SnGePb3Si3 (Cm) was studied in WC (remark: doubtful: it includes the strain energy of another functional's geometry), where its energy of mixing from SnGeSi6 and SnGePb6 in the P-42m structure equals 148.1 meV/atom.
SnGePbSi₅ (Cm) was studied in PBEsol (remark: doubtful: the cell and its end members may not have kept one structure), where its energy of mixing from SnGeSi6 and SnGePb6 in the P-42m structure equals 95.13 meV/atom.